First-principles data

gaseous CoS, name: cobalt monosulfide
functional: PBE0-D3(BJ)//ωB97X-D3(BJ)
remark: not checked against measurements; a ground state's spin is unsure
AEA: 1.67 eV
anion VDE: 1.76 eV

gaseous C2F4, name: tetrafluoroethylene
functional: r²SCAN-D4//ωB97X-D3(BJ)
remark: this method's mean absolute error is over its lab check's limit; the ion is at best metastable
AEA: 0.12 eV

gaseous YClI, name: chloroiodoyttrium
functional: ωB97M-V//ωB97X-D3(BJ)
remark: not checked against measurements
AEA: 1.72 eV

gaseous SiCl2(NSi2H6), name: dichloro(disilylamido)silicon
functional: ωB97M-V//ωB97X-D3(BJ)
remark: not checked against measurements
AEA: 2.76 eV